Simulation summary

With r2SCAN, we obtain for cubic LiMg3Au4Ge4 (space group P-43m) a formation energy from the elements of -0.34 eV per atom. With r²SCAN, for the best-conducting or the mean polarisation, we obtain for cubic Ca2PtAg (space group Fm-3m) (remark: above a zero of ε1 at 4.45 eV that is too damped to count) a lowest plasmon energy ħω_p (highest-conductivity or averaged polarization) of 10.00 eV. With r²SCAN+rVV10, we obtain for tetragonal RbCaAs (space group P4/nmm) a magnetization M of 0.00 μB per atom. Calculations on rhombohedral Ba7Be2O6Te3 (space group R-3m) with r2SCAN yield a calculated EP at the smallest direct gap of 0.61 eV.